Calculated properties

Compound & Case & Functional & Remark & Ionic polarization from formal charges [μC/cm²] \\
\hline
Ba-site-substituted BaTiO$_3$ in the perovskite structure (6 Pb per 8 f.u.) & one quasi-random cell, stress-free, space group P4mm, pseudocubic axes a ≤ b ≤ c & r2SCAN+rVV10 & not checked against measurements; the cell is polar, so this may be a frozen ferroelectric's response; includes local shifts around the defects & 49.2 \\
Zn/Ta-substituted CaTiO$_3$ in the perovskite structure (1 Ti-site Zn and 2 Ti-site Ta per 8 f.u.) & lowest arrangement found, stress-free, space group P1, pseudocubic axes a ≤ b ≤ c & DFT-LDA & not checked against measurements; the cell is polar, so this may be a frozen ferroelectric's response; includes local shifts around the defects & 3.7 \\
anatase TiO$_2$ co-doped with 1 La and 1 P on Ti sites per 16 formula units & lowest arrangement found, stress-free, space group P1, the ideal anatase cell's axes a ≤ b & DFT (PBEsol) & not checked against measurements; the cell is polar, so this may be a frozen ferroelectric's response; includes local shifts around the defects & 6.0 \\
rutile TiO2 with 2 Y for Ti and 1 O vacancy in 8 formula units & lowest arrangement found, (110) film clamped to the lattice of SnO2, space group Imm2, the ideal rutile cell's axes a ≤ b & DFT-LDA & not checked against measurements; for one orientation of the dopants; the film keeps a shear from its dopants' order; undoped rutile TiO2 comes out much too soft; includes local shifts around the defects & 10.2 \\
SrTiO$_3$ in the perovskite structure with 1 Nd and 1 Al substituting for Sr and Ti, respectively, per 8 f.u. & one quasi-random cell, stress-free, space group P1, pseudocubic axes a ≤ b ≤ c & DFT-LDA & not checked against measurements; the cell is polar, so this may be a frozen ferroelectric's response; omits the quantum motion that keeps real SrTiO3 non-polar; includes local shifts around the defects & 3.8 \\
CaTiO$_3$ (perovskite, 8 f.u.) with In-for-Ti substitution (×2) and O vacancy (×1) & lowest arrangement found, stress-free, space group P1, pseudocubic axes a ≤ b ≤ c & DFT (PBEsol) & not checked against measurements; the cell is polar, so this may be a frozen ferroelectric's response; includes local shifts around the defects & 8.4 \\
perovskite SrHfO3 with 1 Bi for Sr and 1 K for Sr in 8 formula units & lowest arrangement found, stress-free, space group Pm, pseudocubic axes a ≤ b ≤ c & DFT-LDA & not checked against measurements; the cell is polar, so this may be a frozen ferroelectric's response; includes local shifts around the defects & 5.5 \\
a (001) superlattice of perovskite BaTiO3 and BaZrO3 & 1 and 1 cation planes in turn, stress-free, space group Amm2, pseudocubic axes a ≤ b & r2SCAN+rVV10 & not checked against measurements; the cell is polar, so this may be a frozen ferroelectric's response & 18.6 \\